Simulation summary

tetragonal NbO2 (space group I4_1/amd, #141), at 9 GPa by PBE => dilatation ΔV/V -4.703 %
tetragonal HfSnO4 (space group I4_1/a, #88), at 8 GPa by r2SCAN => dilatation ΔV/V -3.608 %
trigonal CdZn5S6 (space group P3m1, #156), at 0.5 GPa by r2SCAN => dilatation ΔV/V -0.648 %
tetragonal Sr2BiNbO6 (space group P4/mmm, #123), at 5 GPa by PBE => dilatation ΔV/V -3.941 %
tetragonal Ba2ZrTiO6 (space group P4/mmm, #123), at 16 GPa by PBE => dilatation ΔV/V -8.147 %
hexagonal Rh5B4 (space group P6_3/mmc, #194), at 2 GPa by PBEsol => dilatation ΔV/V -0.713 %
BiSbTe3 (space group R3m), at 4.5 GPa by PBE+D3(BJ) => dilatation ΔV/V -8.042 %
CaPbTi2O6 (space group P4mm), at 10 GPa by PBE => dilatation ΔV/V -13.41 %
hexagonal Mg3BiPAs2 (space group P-6m2, #187), at 2 GPa by PBEsol => dilatation ΔV/V -4.066 %
MgCdS2 (space group R-3m), at 4 GPa by r2SCAN => dilatation ΔV/V -4.349 %
α-quartz SiO2 (space group P3221), at 10 GPa by PBE => dilatation ΔV/V -17.68 %
tetragonal PbAl2TiO6 (space group I-42m, #121), at 15 GPa by PBE => dilatation ΔV/V -7.658 %
rhombohedral YScO3 (space group R-3c, #167), at 6 GPa by r2SCAN => dilatation ΔV/V -3.412 %
tetragonal Pb2HfZrO6 (space group P4/mmm, #123), at 16 GPa by PBE => dilatation ΔV/V -7.945 %
rhombohedral NaYF4 (space group R-3m, #166), at 5 GPa by LDA => dilatation ΔV/V -6.576 %
soda niter (NaNO3), at 3 GPa by PBE => dilatation ΔV/V -8.968 %
In4P2AsSb (space group P-4m2), at 2 GPa by PBEsol => dilatation ΔV/V -3.227 %
VPt2Se4Te2 (space group P-3m1), at 4 GPa by PBE+D3(BJ) => dilatation ΔV/V -5.288 %
rhombohedral SnBi2P2I2 (space group R3m, #160), at 3 GPa by PBE+D3(BJ) => dilatation ΔV/V -6.374 %
rhombohedral GeSb2S2Te2 (space group R3m, #160), at 2 GPa by rev-vdW-DF2 => dilatation ΔV/V -4.377 %
tetragonal WMoO6 (space group P4/mmm, #123), at 5 GPa by PBE => dilatation ΔV/V -2.162 %
rhombohedral SrZr3O6 (space group R32, #155), at 15 GPa by PBEsol => dilatation ΔV/V -7.985 %
tetragonal La2AgInSb4 (space group P-4m2, #115), at 1.5 GPa by r2SCAN => dilatation ΔV/V -2.618 %
MoReSe4 (space group P-6m2), at 1.5 GPa by PBE+D3(BJ) => dilatation ΔV/V -2.587 %